Computed values

| formula | space group | system | method | result |
|---|---|---|---|---|
| orthorhombic MgAl2O4 | #74 | temperature: 300, grain: 20 | Boltzmann equation in PET-MAD, on a structure that the potential relaxed and DFT didn't | κ_l,avg (grain size 20 nm, 300 K, MLIP-BTE) 12.22 W/m-K |
| rhombohedral GeSi2 | #166 | - | r²SCAN, quasi-harmonic to first order | α_V/3 at 300 K (r2SCAN) 4.0 ppm/°C; mean linear CTE (300–1000 K, r2SCAN) 4.9 ppm/°C; Grüneisen γ (300 K, r²SCAN) 0.63; thermal pressure coefficient αK_T at 300 K calculated with r²SCAN 1.05 MPa/K; r2SCAN lattice thermal expansion coefficient (1/a)(da/dT) at 300 K 3.9 ppm/°C; coefficient of thermal expansion α_b in the b direction at 300 K calculated with r2SCAN 3.9 ppm/°C |
| monoclinic NbO2 (001) surface | #14 | - | r²SCAN+rVV10 | surface energy per unit area 1.41 J/m2 |
| cubic Li16Cu5Al11 | #217 | - | DFT-r2SCAN | energy relative to competing phases 10 meV/atom; cohesive energy per atom 2.84 eV atom⁻¹; total DOS at the Fermi energy 0.25 per eV per atom |